Computed values

Calculations on tetragonal V$_3$Ge in P4/mmm, tetragonal with r2SCAN meta-GGA yield an absorptive part of the interband relative permittivity at 0.5 eV of 47, an absorptive part of the interband relative permittivity at 0.75 eV of 54, an absorptive part of the interband relative permittivity at 1 eV of 44, an absorptive part of the interband relative permittivity at 1.25 eV of 35, an absorptive part of the interband relative permittivity at 1.5 eV of 31 and an absorptive part of the interband relative permittivity at 2 eV of 31. With r2SCAN meta-GGA, we obtain for tetragonal CaYAgZn in P4mm, tetragonal an absorptive part of the interband relative permittivity at 3 eV of 8.1 and an absorptive part of the interband relative permittivity at 5 eV of 4.0. With r2SCAN meta-GGA, we obtain for cubic ScHfZnAl in F$\bar{4}$3m, cubic an absorptive part of the interband relative permittivity at 0.5 eV of 30, an absorptive part of the interband relative permittivity at 0.75 eV of 27, an absorptive part of the interband relative permittivity at 1 eV of 35, an absorptive part of the interband relative permittivity at 1.25 eV of 34, an absorptive part of the interband relative permittivity at 1.5 eV of 30 and an absorptive part of the interband relative permittivity at 2 eV of 24. Calculations on monoclinic Au$_3$In$_4$ in C2/m, monoclinic with r2SCAN meta-GGA yield an absorptive part of the interband relative permittivity at 0.5 eV of 62, an absorptive part of the interband relative permittivity at 0.75 eV of 32, an absorptive part of the interband relative permittivity at 1 eV of 30, an absorptive part of the interband relative permittivity at 1.25 eV of 33, an absorptive part of the interband relative permittivity at 1.5 eV of 26 and an absorptive part of the interband relative permittivity at 2 eV of 25. With r2SCAN meta-GGA, we obtain for ZrIrSn in P-62c an absorptive part of the interband relative permittivity at 3 eV of 18 and an absorptive part of the interband relative permittivity at 5 eV of 12. With r2SCAN meta-GGA, we obtain for orthorhombic PdSc$_6$S$_4$ in Cmcm, orthorhombic an absorptive part of the interband relative permittivity at 0.5 eV of 62, an absorptive part of the interband relative permittivity at 0.75 eV of 37, an absorptive part of the interband relative permittivity at 1 eV of 34, an absorptive part of the interband relative permittivity at 1.25 eV of 29, an absorptive part of the interband relative permittivity at 1.5 eV of 16 and an absorptive part of the interband relative permittivity at 2 eV of 9.6. With r2SCAN meta-GGA, we obtain for orthorhombic Er$_2$Pt in Pnma, orthorhombic an absorptive part of the interband relative permittivity at 0.5 eV of 73, an absorptive part of the interband relative permittivity at 0.75 eV of 39, an absorptive part of the interband relative permittivity at 1 eV of 21, an absorptive part of the interband relative permittivity at 1.25 eV of 15, an absorptive part of the interband relative permittivity at 1.5 eV of 13 and an absorptive part of the interband relative permittivity at 2 eV of 18. Calculations on orthorhombic Pd$_2$RhS$_2$ in Ibam, orthorhombic with r2SCAN meta-GGA yield an absorptive part of the interband relative permittivity at 3 eV of 14 and an absorptive part of the interband relative permittivity at 5 eV of 5.0. With r2SCAN meta-GGA, we obtain for tetragonal PaCo$_3$P in I4mm, tetragonal an absorptive part of the interband relative permittivity at 3 eV of 21 and an absorptive part of the interband relative permittivity at 5 eV of 7.2. With r²SCAN+U, we obtain for trigonal Sr$_3$Mn$_2$RhO$_9$ in P$\bar{3}$m1, trigonal an absorptive part of the interband relative permittivity at 0.5 eV of 4.3, an absorptive part of the interband relative permittivity at 0.75 eV of 4.5, an absorptive part of the interband relative permittivity at 1 eV of 3.9, an absorptive part of the interband relative permittivity at 1.25 eV of 2.9, an absorptive part of the interband relative permittivity at 1.5 eV of 4.0 and an absorptive part of the interband relative permittivity at 2 eV of 7.0. With r2SCAN meta-GGA, we obtain for cubic Sc$_2$NiCu in Fm$\bar{3}$m, cubic an absorptive part of the interband relative permittivity at 0.5 eV of 49, an absorptive part of the interband relative permittivity at 0.75 eV of 18, an absorptive part of the interband relative permittivity at 1 eV of 10, an absorptive part of the interband relative permittivity at 1.25 eV of 5.3, an absorptive part of the interband relative permittivity at 1.5 eV of 4.5 and an absorptive part of the interband relative permittivity at 2 eV of 7.2. Calculations on tetragonal V$_5$Ru$_2$Ir in I4/mmm, tetragonal with r2SCAN meta-GGA yield an absorptive part of the interband relative permittivity at 0.5 eV of 78, an absorptive part of the interband relative permittivity at 0.75 eV of 46, an absorptive part of the interband relative permittivity at 1 eV of 36, an absorptive part of the interband relative permittivity at 1.25 eV of 35, an absorptive part of the interband relative permittivity at 1.5 eV of 45 and an absorptive part of the interband relative permittivity at 2 eV of 36.